Compound	Space group	Case	Functional	Result
LaAuZn<sub>2</sub>Ge (lanthanum gold zinc germanide)	I4mm	-	DFT-r2SCAN	V/N 20.2 Å^3/atom
Ni3Sn-type lanthanum trialuminide	-	-	DFT-PBEsol	phonon-limited in-plane resistivity ρ<sub>ab</sub> at 300 K 41.13 μΩ-cm; phonon-induced electrical resistivity in the c direction at 300 K 13.92 μΩ-cm; electron-phonon interaction constant lambda 0.278; electronic mean free path at T = 300 K 9.774 nm
Ru<sub>3</sub>CuAl<sub>4</sub> intermetallic	P4/mmm	-	PET-OMAD-S (machine-learned potential)	bulk modulus B 180 GPa
In<sub>2</sub>GaAlP<sub>4</sub> (indium gallium aluminum phosphide)	Cm	ε<sub>biax</sub> = -3.6% in the (100) plane	r2SCAN+D4	lowest ω<sub>opt</sub>(Γ) (< 0 if imaginary) 57.40 cm-1; one-third of the trace of the high-frequency dielectric tensor 8.809; long-wavelength refractive index n<sub>∞</sub> averaged over polarisation directions 2.968